First-principles data

According to PBE, orthorhombic TaMo [Cmmm] (remark: doubtful: it includes the strain energy of another functional's geometry) has a heat of formation of -0.1 eV per atom.